{"formula": "Ba3ReN4", "sg": "Pmn21", "xc": "HSE", "calculated smallest valence-to-conduction band separation at the same k-point [eV]": 0.58, "calculated E_gap with SO coupling [eV]": 0.45}
{"formula": "LaMgB3O7", "sg": "Cmme", "case": "positive charge carriers (holes)", "xc": "HSE06 with spin–orbit coupling", "maximum S²σ/τ at 300 K [×10¹⁰ W/(m K² s)]": 14, "maximum S²σ/τ at 600 K [×10¹⁰ W/(m K² s)]": 24, "maximum S²σ/τ at 900 K [×10¹⁰ W/(m K² s)]": 28}
{"formula": "MoCrIr2", "sg": "P4/mmm", "xc": "r²SCAN", "V_zz(Ir) [×10²¹ V/m²]": 7.87, "Ir quadrupolar asymmetry parameter η_Q": 0.00, "Ir NQCC (absolute value) [MHz]": 155, "highest ν_NQR(Ir) [MHz]": 77.7}
{"formula": "Co3Cr3Te2O16", "sg": "Cm", "xc": "r2SCAN+U", "valence band effective density of states N_v at 300 K [per cm³]": 1.9e+20, "splitting between the top valence band and the next same-spin band [eV]": 0.08, "splitting between the highest spin-up and highest spin-down valence states [eV]": 0.61}
{"formula": "CrMnCo2", "sg": "P4/mmm", "xc": "r²SCAN", "11 component of the elastic stiffness tensor in Voigt notation [GPa]": 190, "12 component of the elastic stiffness tensor in Voigt notation [GPa]": 167, "13 component of the elastic stiffness tensor in Voigt notation [GPa]": 95.6, "33 component of the elastic stiffness tensor in Voigt notation [GPa]": 189, "44 component of the elastic stiffness tensor in Voigt notation [GPa]": 132, "66 component of the elastic stiffness tensor in Voigt notation [GPa]": 125}
{"formula": "P42/mbc PdSe(001) on I-42m Cu2ZnGeSe4(001)", "xc": "r2SCAN+rVV10", "work of interfacial separation [J m-2]": 0.73, "interface dipole barrier [eV]": 0.64}
{"formula": "FePd4Zn", "sg": "P4/mmm", "xc": "r2SCAN with spin–orbit coupling", "local orbital moment on Fe for spin quantisation along the c axis [μB]": 0.049, "Fe orbital moment for magnetization along the a axis [μB]": 0.038}
{"formula": "C14 HfAl2", "sg": "P63/mmc", "case": "positive charge carriers (holes)", "xc": "HSE06 with spin–orbit coupling", "Seebeck coefficient at 600 K and a carrier concentration of 1e+18 cm⁻³ [μV/K]": -2, "Seebeck coefficient at 600 K and a carrier concentration of 1e+19 cm⁻³ [μV/K]": -2, "Seebeck coefficient at 600 K and a carrier concentration of 1e+20 cm⁻³ [μV/K]": 3}